DFT results

r2SCAN meta-GGA run on Fe2Co (P-3m1, No. 164) finished: logarithmic volume derivative of the magnetic moment = 0.45, bulk modulus −V(∂P/∂V) = 193 GPa
r2SCAN meta-GGA run on Ti5NbAl2 (I4/mmm) finished: logarithmic volume derivative of the magnetic moment = 1.48, bulk modulus −V(∂P/∂V) = 120 GPa
r2SCAN meta-GGA run on Ca2RuSnN (P4/mmm) finished: logarithmic volume derivative of the magnetic moment = 5.78, bulk modulus −V(∂P/∂V) = 65.6 GPa
r2SCAN meta-GGA run on Fe2Zn (Cmcm, No. 63) finished: logarithmic volume derivative of the magnetic moment = 0.72, bulk modulus −V(∂P/∂V) = 146 GPa
r²SCAN+U run on GaVO2 (C2/m, No. 12) finished: logarithmic volume derivative of the magnetic moment = 0.45, bulk modulus −V(∂P/∂V) = 128 GPa
r2SCAN meta-GGA run on Mg2MnRh5B2 (P4/mbm, No. 127) finished: logarithmic volume derivative of the magnetic moment = 0.60, bulk modulus −V(∂P/∂V) = 179 GPa
r2SCAN meta-GGA run on Fe2Co3 (C2/m, No. 12) finished: logarithmic volume derivative of the magnetic moment = 0.44, bulk modulus −V(∂P/∂V) = 197 GPa
r2SCAN meta-GGA run on Ba2Cu2RhF12 (P-1, No. 2) finished: logarithmic volume derivative of the magnetic moment = 0.02, bulk modulus −V(∂P/∂V) = 62.7 GPa